Simulation summary

Calculations on Cu5Ag2 [I4/mmm] with r2SCAN meta-GGA yield a mean Cu Bader volume of 11.8 Å3 and a mean Ag Bader volume of 16.5 Å3. Calculations on NaBa3Os2O9 [P63/mmc] with r2SCAN meta-GGA yield a mean Na Bader volume of 7.0 Å3, a mean Ba Bader volume of 22.9 Å3, a mean Os Bader volume of 10.0 Å3 and a mean O Bader volume of 13.3 Å3. Calculations on Pd3NiTi2HfAs4 [No. 6] with r2SCAN meta-GGA yield a mean Hf Bader volume of 13.5 Å3, a mean Ti Bader volume of 10.6 Å3, a mean Ni Bader volume of 13.3 Å3, a mean Pd Bader volume of 17.5 Å3 and a mean As Bader volume of 20.2 Å3. Calculations on Pt2MgSr8 [No. 12] with r2SCAN meta-GGA yield a mean Sr Bader volume of 29.9 Å3, a mean Mg Bader volume of 75.6 Å3 and a mean Pt Bader volume of 57.5 Å3. With r2SCAN+rVV10, we obtain for C14H18N4Se2 [P-1] a mean C Bader volume of 9.5 Å3, a mean H Bader volume of 6.3 Å3, a mean N Bader volume of 13.4 Å3 and a mean Se Bader volume of 29.8 Å3. Calculations on C5H5Br5 [P21/c] with r2SCAN+rVV10 yield a mean C Bader volume of 7.6 Å3, a mean H Bader volume of 5.7 Å3 and a mean Br Bader volume of 34.8 Å3. Calculations on Cu2CeKF8 [No. 97] with r2SCAN+U yield a mean K Bader volume of 17.5 Å3, a mean Ce Bader volume of 16.4 Å3, a mean Cu Bader volume of 11.3 Å3 and a mean F Bader volume of 14.4 Å3. With r2SCAN meta-GGA, we obtain for GaHg2CuS4 [No. 82] a mean Cu Bader volume of 14.0 Å3, a mean Hg Bader volume of 24.4 Å3, a mean Ga Bader volume of 12.8 Å3 and a mean S Bader volume of 25.1 Å3. With r2SCAN meta-GGA, we obtain for Cr3Hf2Si4 [No. 14] a mean Hf Bader volume of 13.5 Å3, a mean Cr Bader volume of 11.2 Å3 and a mean Si Bader volume of 16.8 Å3. With r2SCAN meta-GGA, we obtain for Zr2CSb [No. 194] a mean Zr Bader volume of 13.8 Å3, a mean C Bader volume of 15.5 Å3 and a mean Sb Bader volume of 28.9 Å3. With r2SCAN meta-GGA, we obtain for CaLaNi6Pd2B2 [P6/mmm] a mean Ca Bader volume of 13.0 Å3, a mean La Bader volume of 18.7 Å3, a mean Ni Bader volume of 12.8 Å3, a mean Pd Bader volume of 19.0 Å3 and a mean B Bader volume of 7.7 Å3. Calculations on BaSr2MgO [P4/mmm] with r2SCAN+rVV10 yield a mean Ba Bader volume of 33.4 Å3, a mean Sr Bader volume of 24.0 Å3, a mean Mg Bader volume of 55.6 Å3 and a mean O Bader volume of 18.3 Å3.